crystal  system  theory  remark  core-level C 1s binding energy (from the vacuum level of the adsorbate-free surface, calibrated to one measured line) [eV]
α-cristobalite SiO2(101) surface with 4.9 single silanol groups per nm²  C atom (in C7H9MgO3; bonded to 2 H and 2 C) of the adsorbed product of the step O-Mg(EtCp)* + O3 → O-Mg(EtCpO3)* (earlier: Mg(EtCp)2 binds at O-H and loses EtCp as EtCpH), adsorbate coverage of 0.61 per nm²  HSE06 ΔSCF on r²SCAN+rVV10 geometries  its lab check passed, but had no case like this; the product may have lower forms  289.80